DFT results

Hf3S3Se2Te, sheet by PBEsol => E_mix (reference: HfSeS and HfTeS sheets of the same type) 0.862 meV per atom